First-principles data

Crystal; Space group; Case; Functional; Remark; Log10 of the equilibrium pairing constant (the pairs' concentration over the product of the lone atoms', all per host atom, in dilute solution at 100 °C); Log10 of the equilibrium pairing constant (the pairs' concentration over the product of the lone atoms', all per host atom, in dilute solution at 400 °C)
copper; Fm-3m, no. 225; substitutional Co-Ti pair (both on Cu sites), 108-atom host supercell; r²SCAN; "not checked against measurements; the functionals find different magnetic states; a lower filling of the d orbitals may be missing; only an order of magnitude, with no vibrational entropy"; 3.2; 2.3